{"formula": "orthorhombic magnesium tungsten nitride (Mg3WN4)", "sg": "Pmc21, no. 26", "xc": "DFT-HSE06", "calculated minimum direct band gap [eV]": 4.57}
{"formula": "Ca8Mo7O28(AsO4)", "sg": "P-4", "xc": "r2SCAN+U", "volume [Å³ per atom]": 12.9}
{"formula": "orthorhombic CdInAsTe", "sg": "Pmn21, no. 31", "xc": "DFT-r2SCAN", "density [g/cm3]": 5.64, "E_hull (compound itself excluded from the hull) [meV/atom]": 28, "atomisation energy per atom [eV atom⁻¹]": 2.60}
{"formula": "NiCr2O7", "sg": "Cmcm", "case": "(010) surface", "xc": "HSE06, as a correction to r2SCAN+rVV10", "HSE06 depth of the valence band maximum below the vacuum level [eV]": 9.25}
{"formula": "orthorhombic CaGd2MgAlSi3O11N", "sg": "F222, no. 22", "xc": "DFT-r2SCAN", "bulk elastic modulus [GPa]": 167}
{"formula": "TiMn6Ge6", "sg": "P6/mmm", "xc": "DFT-r2SCAN", "volume [Å³ per atom]": 13.9}
{"formula": "tetragonal GeS2", "sg": "I-42d", "case": "(110) surface", "xc": "r2SCAN+rVV10", "VBM depth below vacuum [eV]": 6.20}
{"formula": "triclinic Sr16Bi8Sc7RhO48", "sg": "P-1, no. 2", "case": "(100) facet", "xc": "DFT-r2SCAN", "remark": "may be polar", "specific surface energy [J m-2]": 1.24}